Formula  Symmetry  Case  Method  Remark  Solute–vacancy binding energy (positive = attractive) [eV]
tantalum carbide  Fm-3m  antimony diffusion by exchange with a vacancy, on C's site, paired with a vacancy of C  optB86b-vdW on r2SCAN geometries  not checked against measurements; may not be converged with the cell's size  0.45